Calculated properties

LaYMg$_2$ intermetallic (P4/mmm) by DFT (r2SCAN) → maximum ρλ over the transport axes 25.9 ×10⁻¹⁶ Ω m²
EuRh3B2 (P6/mmm) by DFT (r2SCAN) → nearest-neighbour bond length d(Rh–B) 2.18 Å, shortest Eu–Eu distance 2.93 Å
C$_{11}$H$_6$Cl$_2$FN (P$\bar{1}$) by r2SCAN+rVV10 shifted to the HSE06 gap → n(0) 1.84, clamped-ion dielectric permittivity ε(∞) 3.37, real refractive index (589 nm) 1.89, birefringence Δn at long wavelengths 0.404, birefringence at 589 nm 0.463, Abbe number 20
platinum zinc boride (Pt$_6$Zn$_2$B) (Fm$\bar{3}$m) by DFT (r2SCAN) → average net Bader charge per Pt atom -0.36 e, average net Bader charge per Zn atom 0.80 e, average net Bader charge per B atom 0.55 e